DFT results

Within r2SCAN+rVV10, Na$_{2}$CeCdSe$_{4}$ [P2/m, #10] is found to have an electron effective mass along b of 12 m_0.
Within DFT (r2SCAN), NaClF2 [P63/mmc] is found to have an electron eff. mass (ab plane) of 1.9 m_0 and a m$_{e}$*[001] of 0.54 m_0.
Within r2SCAN+U, NiCrV$_{4}$O$_{12}$ [P1, #1] is found to have an effective mass of electrons at an angle of 7° to the crystallographic b axis of 4.2 m_0, an electron effective mass m* along a direction tilted 16° from the reciprocal axis a* of 10 m_0 and an effective electron mass along c* of 48 m_0.
K$_{2}$BiHgO$_{4}$ [C2, #5] was studied in DFT (r2SCAN), where its electron mass 3° off the ab-plane normal equals 0.67 m_0, its electron effective mass along b equals 1.5 m_0 and its conduction-band effective mass at 3° from the a axis equals 2.2 m_0.
Within r2SCAN+U, InAlCrF$_{6}$ [C2, #5] is found to have an electron effective mass along b of 7.2 m_0, an effective electron mass at 16° to the [101] direction of 12 m_0 and an effective electron mass at 12° to the [10−1] direction of 18 m_0.
V2O2(AsO4) [P212121] was studied in r2SCAN+U, where its effective electron mass in the a direction equals 2.1 m_0 and its electron effective mass along b equals 16 m_0.
Sr$_{6}$AsN$_{2}$Cl$_{3}$ [C2/m, #12] was studied in r2SCAN+rVV10, where its electron effective mass along a direction 17° from [001] equals 0.55 m_0, its electron effective mass m* along a direction tilted 17° from the reciprocal axis a* equals 0.59 m_0 and its electron effective mass along b equals 0.66 m_0.
Within DFT (r2SCAN), AgPdAuO4 [Imma] is found to have an electron effective mass along b of 1.9 m_0, an effective electron mass in the a direction of 5.2 m_0 and a m$_{e}$*[001] of 9.5 m_0.
C$_{6}$H$_{8}$MnO$_{4}$ [C2/c, #15] was studied in r2SCAN+rVV10, where its electron mass 7° off the ab-plane normal equals 4.2 m_0, its conduction-band effective mass at 7° from the a axis equals 8.2 m_0 and its electron effective mass along b equals 9.5 m_0.
Within r2SCAN+rVV10, Co(NH3)6(SeCN)Cl2 [C2/m] is found to have an electron effective mass along b of 4.6 m_0.
Within DFT (r2SCAN), Ba3Al2ZrO8 [P-3m1] is found to have an electron eff. mass (ab plane) of 1.6 m_0 and a m$_{e}$*[001] of 8.4 m_0.
K2P2S7Sm [C2] was studied in r2SCAN+rVV10, where its electron effective mass along b equals 0.76 m_0, its effective electron mass at 2° to the [101] direction equals 1.6 m_0 and its electron mass 20° off the ab-plane normal equals 6.0 m_0.